Simulation summary

At the PBEsol on rescaled r²SCAN geometries level, a freestanding 4.71-nm-thick (010)-oriented thin film of orthorhombic zirconium disilicide (ZrSi2) (space group Cmcm) (31-atomic-layer slab, both surfaces Si-terminated, unrelaxed spacing of 2.14 Å to the subsurface Zr layer, T = 300 K, transport along [001]) (remark: not checked against measurements) shows a Sharvin conductance per unit width of 22.8 G₀/nm, a ballistic conductance per unit area of 0.379 ×10¹⁵ S/m², a ballistic conductance per unit area relative to bulk of 1.00 and a conductivity normalised by its bulk value at the same constant τ of 0.873.
According to r²SCAN+rVV10, Al2SeTe2 quintuple layer of α-In2Se3 type (Te-Al-Se-Al-Te from the top) (octahedrally coordinated cations with a centred middle anion (AbCaB), lattice of the polar phase) (remark: not checked against measurements) has a relative energy (polar phase set to zero) of 610.79 meV per 5-atom cell.
At the r²SCAN on r²SCAN+rVV10 geometries level, a Ti atom (in Cl3Ti; bonded to 3 Cl, and to 2 O of the surface) of the adsorbed product of the step O-H* + TiCl4 → O-TiCl3* + HCl on hydroxylated wurtzite ZnO(10-10) with 3.0 on-top OH, 3.0 μ-OH and 3.0 H2O per square nanometre (at a coverage of 0.75/nm²) (remark: the product may have lower forms) shows a Bader charge on Ti in the ground state of 2.11 e.
According to HISS, interstitial Ga near the interface in model 2 of a-SiO2 on a-InGaZnO4 (0.9 Å inward from interface 2 in amorphous InGaZnO4, bonded to 5 O at q = +3 and to 3 O + 1 Si at q = +1) (remark: one site in one model; a metastable level in HSE06; includes a wider rearrangement of the stack; not converged with the cell's size; its depth differs with its charge; the same calculation in HSE06 missed its lab check) has a trap energy E_T − E_V for the +2/+1 transition, with respect to the a-InGaZnO4 valence band of 1.57 eV.
According to ωB97X-D3(BJ), the transition state of the gas-phase protolysis Zr(N(CH3)2)4 + N2H4 → Zr(N(CH3)2)3(NH2NH) + HN(CH3)2 (S = 0 pathway) has a magnitude of ν_imag of 1134 1/cm and a sum of Hirshfeld charges on the atoms of the first reactant of -0.13 e.
At the PBE0-D3(BJ)/SMD//B3LYP-D4 level, the cleavage by aqueous HCl of the Ge–N bond in a GeF3-NHGe(OH)3 cluster modeling the oxidized surface of germanium nitride (3 additional explicit water molecules, 1 M preassociated etchant, associative pathway) (remark: this method missed its lab check; in ωB97M-V/SMD it lies below a neighboring minimum, so is no barrier from that side) shows a free energy of the Ge–Cl bond-forming transition state TS1 relative to the isolated reactants at 25 °C of 16.7 kJ mol⁻¹ and a Gibbs free energy change at 25 °C from the separated reactants to transition state 4 (H-transfer step) of -51.8 kJ mol⁻¹.
At the level of a collision-limit estimate on ωB97M(2)//PBE0-D3(BJ), the gas-phase reaction LaCp2(SH) → LaCp2 + SH (remark: not checked against measurements) shows a log10 of the upper-bound first-order rate constant (s⁻¹) in the high-pressure limit at 200 °C of -26.0, a log10 of the upper-bound first-order rate constant (s⁻¹) in the high-pressure limit at 300 °C of -18.3 and a log10 of the upper-bound first-order rate constant (s⁻¹) in the high-pressure limit at 400 °C of -13.0.
At the DD-PBE0 on HSE06 geometries level, Si on Al's site next to Si on Al's site in alpha-Al2O3 (space group R-3c) (charge -1, spin 1/2, about C3 symmetry, nucleus: Al with 6 O at 1.89 to 1.97 Å, 2.85 Å from the atom with the most spin) (remark: this charge is never the stable one; the isotropic part lacks core polarization) shows a ²⁷Al isotropic hyperfine coupling constant of -4.54 MHz and a ²⁷Al dipolar hyperfine coupling b (A_∥ = a_iso + 2b) of 3.97 MHz.
According to r²SCAN+rVV10 on rescaled rev-vdW-DF2 geometries, O out-diffusion at the Si-terminated MnP-type RhSi(011) surface (axes b < a < c, outward move of the weakest-bound O from an adlayer of 5.1 atoms/nm² (4 per cell), from its most stable site no more than 2.15 Å below the surface to the most stable surface site, other O atoms left on the surface) (remark: not checked against measurements; the saddle leads to a state with a displaced host atom) has an effective barrier for the overall process, ZPE not included of 0.74 eV.
At the RPBE on r²SCAN geometries level, the In_N defect in cubic zirconium nitride (ZrN) (space group Fm-3m) (remark: not checked against measurements) shows a defect formation energy of dissolved In, chemical potentials set by bulk In and N2 of 9.61 eV.
At the HSE06 on r²SCAN geometries level, one extra Rh atom in carbon-doped silicon oxide (SiCOH) with a 1:3 methyl-to-Si ratio (net charge -1, Fermi energy at midgap, cell average over ground-state sites) (remark: not checked against measurements; the glass is a bond-switching model) shows an E_sol (ref. free Rh atom) of 0.25 eV.
At the r²SCAN ΔSCF on r²SCAN+rVV10 geometries level, an O atom (in a molecule with no bond to the surface; bonded to C and Hf; O-C 1.39 Å, O-Hf 1.93 Å; one of 3 alike) of intact adsorbed Hf(OMe)4 on Ru(0001) with one fcc-bound H atom per top-layer Ru atom (at a coverage of 0.99/nm²) (remark: not checked against measurements) shows an initial-state part of the O 1s shift (relative to O bonded to C and Hf in gaseous Hf(OMe)4, after adding the adsorbate-free surface's work function) of 0.72 eV.
At the HSE06 on r²SCAN geometries level, a recoiling F atom in AlF3 (α-AlF3 structure, bonded to 2 Al, 176-atom cell at 0 K, kicked about 3° off the line of one of its bonds, towards that neighbour, 3° from pointing at a bonded neighbour, 124° from the c axis, on a line that passes 0.1 Å from the Al atom 1.8 Å ahead, one trajectory after a recoil of 56.3 eV) (remark: not checked against measurements; the pseudopotentials are a few % off in the closest collision) shows a trajectory's peak potential energy above that of the defect-free crystal of 38.32 eV.
According to r2SCAN, diffusion of the interstitial B along the coincidence interface of NiAl(110) with O-terminated α-quartz SiO2(0001) (surface cell ratio 15:8, misorientation 30°, ε1 = 2.9% and ε2 = 0.8% in SiO2) (remark: this method missed its lab check; an idealized interface; some host atoms leave their sites in the lowest form) has a defect formation energy at the boundary minus that of the same defect in bulk NiAl of -3.45 eV.
At the r²SCAN+rVV10 level, the band of the rock of CH3 bonded to C (mixed with the rock of CH2 bonded to C and O; the 3rd highest in wavenumber of 3 such; one mode per cell) at the reacting site after the step O-H* + SiMe3(OEt) → O-SiMe2(OEt)* + CH4 on OH-terminated amorphous SiO2 (4.1 OH nm⁻²) (computational cell 1.5 nm² in area) (remark: not checked against measurements; one small patch, and a learned potential made the glass; the product may have lower forms) shows an out-of-plane IR intensity per cell of 0.9 km/mol.
At the LAK on r²SCAN geometries level, an O atom (bonded to 2 In and 1 Ga; 3.51 Å from the defect) at interstitial H (charge +1; as a hydroxyl; nearest metals In at 2.7 Å, Zn at 2.9 Å, In at 3.0 Å, Zn at 3.0 Å and In at 3.0 Å) in amorphous multicomponent oxide with In, Ga and Zn cations in a mole ratio of 2:2:1 (remark: such values missed their lab check; a learned potential made the glass; includes a lasting rearrangement of the glass) shows a ¹⁷O C_Q of 4.73 MHz.
At the harmonic transition-state theory on r²SCAN+rVV10//rev-vdW-DF2 level, the bond scission step Al(CH3)2Cl* → Al(CH3)2* + Cl* on the Al/Ir-terminated (110) facet of IrAl decorated with Al adatoms at 3.9 nm⁻² (slab area 1.02 × 10⁻¹⁴ cm² per cell) (remark: the same calculation in rev-vdW-DF2 missed its lab check on clean surfaces' barriers; it may split as it lands; may be too fast, as any rise to the separated fragments isn't counted) shows a log₁₀ of the forward rate constant k_f (s⁻¹) at 200 °C of 8.9, a log₁₀ of the forward rate constant k_f (s⁻¹) at 300 °C of 9.7 and a log₁₀ of the forward rate constant k_f (s⁻¹) at 400 °C of 10.2.
At the r²SCAN+rVV10 level, the pristine monoclinic WO3(001) slab after swapping 0.9 O atoms per nm² for 2 F atoms each (periodic surface cell, 1.08 nm² in area) shows a modification-induced vacuum level shift, measured against the potential deep inside the slab of 0.27 eV.
According to LDA, zinc- and zirconium-codoped wurtzite AlN, with 16.7% and 16.7% of cation sites occupied, respectively ((0001) layer, +1% biaxial strain, one quasi-random Al32Zn8Zr8N48 structure, lowest polarization-inversion path found with no constraint on the path, 48 formula units) (remark: not checked against measurements) has a ΔE_sw (switching barrier) of 63.7 meV per formula unit.
According to LC-ωPBE-D3(BJ)/SMD//B3LYP-D4, the aqueous oxidation of the Ge-Ge bond of Ge(OH)3-GeH3 (a cluster model of germanium) by H2O2 with HCl (3 further explicit waters, etchant at 1 mol/L, its parts already together, an alternative to the lowest path found, multistep oxidation) (remark: this method missed its lab check; ωB97M-V's barriers for Ge and SiGe are far above those from measured etch rates) has a Gibbs free energy barrier at 25 °C (largest rise from the reactants or any preceding minimum) of 136.1 kJ mol⁻¹.
At the r²SCAN ΔSCF level, an In atom (neighbours O at 2.02, 2.16, 2.18, 2.20, 2.26 and 2.51 Å; nearest metal Ga at 3.11 Å) in amorphous In-Ga oxide (In:Ga = 1:2) (defect-free, quenched sample 5) (remark: not checked against measurements; a learned potential made the glass) shows an In 3d core-level binding energy shift relative to the In average in the defect-free film of 0.05 eV.
According to rev-vdW-DF2//r²SCAN+rVV10, C2H6 on unpassivated AlN(10-10) (molecularly adsorbed at 1.08 per nm²) (remark: not checked against measurements) has a ΔE_ads (negative means binding) of -0.41 eV.
According to r²SCAN-D4//ωB97X-D3(BJ), the gas-phase dissociative electron attachment e⁻ + RhCp(NCMe) → Rh(NCMe)⁻ + Cp (NCMe: acetonitrile) (remark: not checked against measurements; a ground state's spin is unsure) has a thermodynamic threshold energy at 0 K of 2.74 eV.
According to DD-PBE0 on HSE06 geometries, the In_Hf–Li_i complex in monoclinic hafnium oxide (charge -1, spin 1/2, about C1 symmetry, nucleus: Hf with 7 O at 2.07 to 2.24 Å and 1 Li at 2.53 Å, with the most spin) (remark: this charge is never the stable one) has a Voronoi atomic spin population ρ of 0.297 electrons.
According to HSE06 on r²SCAN geometries, F-doped MgZnO2 (Pmc2₁), 3.12% F_O, 1.3×10²¹ cm⁻³ (ordered alloy, periodic array of neutral dopants, site beside 2 Mg and 2 Zn, at the undoped r2SCAN lattice, site symmetry m, no spin-orbit coupling) (remark: this method missed its lab check; another form is close in energy, and other methods may prefer it) has a calculated ΔE_g on doping (host-like band edges) of -0.211 eV.
At the harmonic transition-state theory on optB88-vdW//rev-vdW-DF2 level, the reaction SiF4* → SiF3* + F* on Si-terminated tetragonal WSi2(112) precovered with 9.6 F per nm² (1.24 nm² cell) (remark: the same calculation in rev-vdW-DF2 missed its lab check on clean surfaces' barriers; the surface itself rearranges; the layer rearranges into a higher form than its reference, and a lower one may exist; an adsorbed state may be short-lived; may include a further rebuilding of the surface) shows a log10 of the backward rate constant in site⁻¹ s⁻¹ at 300 °C and unit coverages of 0.1.
At the LAK on r²SCAN geometries level, an O atom (bonded to 1 In and 3 Zn; 3.46 Å from the defect) at interstitial H (charge +1; as a hydroxyl; nearest metals Zn at 2.4 Å, Zn at 2.5 Å, In at 2.7 Å, In at 2.7 Å and Zn at 3.0 Å) in non-crystalline In-Zn oxide of metal composition In:Zn = 1:2 (remark: such values missed their lab check; a learned potential made the glass) shows a ¹⁷O C_Q of -1.73 MHz.
At the ωB97M-V//ωB97X-D3(BJ) (ωB97X-V for some structures) level, the vapor-phase ligand metathesis of WH(O)F3 with AlH3 giving WH2(O)F2 and AlH2F shows an Eckart κ(T) for the highest transition state at T = 100 °C of 1, an Eckart κ(T) for the highest transition state at T = 200 °C of 1, an Eckart κ(T) for the highest transition state at T = 300 °C of 1 and an Eckart κ(T) for the highest transition state at T = 400 °C of 1.
At the one-shot HSE06 on r²SCAN+rVV10 orbitals and geometries level, an M-phase (P21/c) HfO2 (-111) film with 6 layers of metal ions and vacuum on both sides (both faces carrying 2 H2O each, Y-doped (2 Y for Hf, 1 V_O) per 44 Å² cell, dopants in the outermost cation plane) (remark: not checked against measurements; includes a lasting rearrangement of the host; sensitive to the arrangement of H; the k-mesh can miss a band edge) shows an ionization energy (IE) on the side nearer the dopant atoms of 6.85 eV, an ionization potential on the side away from the dopants of 7.27 eV, an electron affinity (EA) at the face closest to the dopants of 1.18 eV, an electron affinity of the far surface of 1.60 eV and a calculated band gap E_g (counting any surface states) of 5.67 eV.
According to r²SCAN on r²SCAN+rVV10 geometries, the reaction As-Se + HF → As-F + H-Se of one molecule with one As-Se bond in As2Se3 (amorphous) (for one 2.41 Å As–Se bond chosen for its low-energy transition state, attacked As coordinated by 3 Se, leaving Se by 2 As, As–Se–As angle 89°) (remark: not checked against measurements; a learned potential made the glass) has a ΔE(free molecule + empty glass → pre-reaction complex) of -0.32 eV.
According to r²SCAN+rVV10, magnesium- and titanium-codoped wurtzite AlN, with 8.33% and 8.33% of cation sites occupied, respectively ((0001) epitaxial film, biaxial strain of +1%, alloy modelled by one Al40Mg4Ti4N48 SQS, spatially uniform P reversal passing through hexagonal BN-like layers) (remark: this method missed its lab check; real films switch at far lower fields) has an intrinsic switching field from the maximum slope of the energy path, forward of 25.6 MV/cm and an intrinsic coercive field from max. dE/dP along the path, backward switching of 24.4 MV/cm.
According to optB88-vdW on rev-vdW-DF2 geometries, an ordered monolayer of the carboxylic acid C13H26O2 (R-COOH → RCOO* + H*, R = dodecyl, H* on a surface anion) on bare β-Ga2O3(010) (4.37 molecules per nm², 3 per cell) (remark: this kind of calculation missed its lab check; such changes were mostly too negative) has a work function shift relative to the uncoated surface, from the vacuum potential step in the absence of band bending of -1.71 eV.